Computed values

r²SCAN gives PbSe4Sr3 (space group P4/mmm, no. 123) (+0.5% (001) biaxial strain) a (001) out-of-plane strain of -0.142 %. PBEsol predicts that Cd2HgMgSe4 (space group I-42m, no. 121) (remark: doubtful: two programs disagree under PBEsol) has a κph ∥ c at 300 K of 2.022 W/(m K) and a static refractive index n(0) averaged over directions of 2.817.